Calculated properties

Calculations on valence-band holes in GaAlSb2 (No. 115) with HSE06 + SOC yield a Seebeck coefficient at 600 K (doping 1e+18 per cm³) of 507 μV/K, a Seebeck coefficient at 600 K (doping 1e+19 per cm³) of 312 μV/K, a Seebeck coefficient at 600 K (doping 1e+20 per cm³) of 141 μV/K and a Seebeck coefficient at 600 K (doping 1e+21 per cm³) of 53 μV/K.
Calculations on valence-band holes in Zr2TiPd4Sb4 (No. 121) with HSE06 + SOC yield a Seebeck coefficient at 600 K (doping 1e+18 per cm³) of 617 μV/K, a Seebeck coefficient at 600 K (doping 1e+19 per cm³) of 423 μV/K, a Seebeck coefficient at 600 K (doping 1e+20 per cm³) of 232 μV/K and a Seebeck coefficient at 600 K (doping 1e+21 per cm³) of 98 μV/K.
With r2SCAN + SOC, we obtain for n-type carriers in LaOSe (No. 64) (remark: The undoped crystal's own electrons and holes change the coefficient by 10 μV/K or more up to 10¹⁹ per cm³ at 900 K, and the second set's often at heavier doping and lower temperature too. Those values hang on the gap, and on giving electrons and holes the same relaxation time. r2SCAN usually makes a gap too narrow. HSE06 gives these bands a gap of 1.38 eV) a Seebeck coefficient at 600 K (doping 1e+18 per cm³) of -759 μV/K, a Seebeck coefficient at 600 K (doping 1e+19 per cm³) of -564 μV/K, a Seebeck coefficient at 600 K (doping 1e+20 per cm³) of -365 μV/K and a Seebeck coefficient at 600 K (doping 1e+21 per cm³) of -164 μV/K.
With HSE06 + SOC, we obtain for n-type carriers in ZrGeO4 (No. 88) a Seebeck coefficient at 600 K (doping 1e+18 per cm³) of -732 μV/K, a Seebeck coefficient at 600 K (doping 1e+19 per cm³) of -534 μV/K, a Seebeck coefficient at 600 K (doping 1e+20 per cm³) of -336 μV/K and a Seebeck coefficient at 600 K (doping 1e+21 per cm³) of -147 μV/K.